## gaseous As(iPr)Cl2
PBE0-D3(BJ) results
dipole moment: 2.91 D
HOMO energy: -7.49 eV
calculated HOMO-LUMO gap: 6.14 eV
zero-point energy: 253.5 kJ/mol
standard entropy at 298 K: 396 J/(mol K)
harmonic wavenumber of the strongest infrared band: 383 cm-1

## amorphous InGaZnO4, O atom (bonded to 1 In, 1 Ga and 1 Zn; 2.69 Å from the defect) at interstitial H (charge +1; as a hydroxyl; nearest metals Ga at 2.6 Å, In at 2.6 Å, Zn at 2.6 Å, Zn at 2.9 Å and Ga at 3.2 Å)
r2SCAN results
remark: not checked against measurements; a learned potential made the glass; includes a lasting rearrangement of the glass; without the cell's charged background, about 0.2 eV higher per unit of positive charge; with the core hole its sign may differ
initial-state O 1s binding-energy shift (relative to its element's mean in the defect-free film): -0.38 eV
initial-state O 1s binding-energy shift (relative to the same atom without the defect): -0.17 eV